Computed values

GeSi5N8 (Pm), O substituting for N (site 6 of 8), 1 of 24 replaced | DFT (r2SCAN) (remark: doubtful) | substitution energy E_sub 1.43 eV
HfZrSi2O8 (I-4m2), Nb substituting for Hf, 1 of 4 replaced | DFT-PBE (remark: doubtful) | substitution energy E_sub 3.85 eV